Calculated properties

compound & space group & system & functional & mean isomer shift against NpAl2 [mm/s] \\
\hline
AcCs₂Np₃O₁₂ & C2/m & 237Np Mössbauer resonance & DFT (r2SCAN) & -65 \\
K₂Np₃O₁₂Rh & P1 & 237Np Mössbauer resonance & DFT (r2SCAN) & -58 \\
orthorhombic neptunium & - & 237Np Mössbauer resonance & DFT (r2SCAN) & -7 \\
NaNp₃O₁₂Rb₄ & I4/mmm & 237Np Mössbauer resonance & DFT (r2SCAN) & -65 \\
Np₃O₁₂PbTl₂ & C2/m & 237Np Mössbauer resonance & DFT (r2SCAN) & -73 \\
CaNp₄O₁₂ & C2/m & 237Np Mössbauer resonance & DFT (r2SCAN) & -45 \\
Cs₃Np₂O₉Sr & P3m1 & 237Np Mössbauer resonance & DFT (r2SCAN) & -68 \\
FNp₃O₇ & Cmmm & 237Np Mössbauer resonance & DFT (r2SCAN) & -34 \\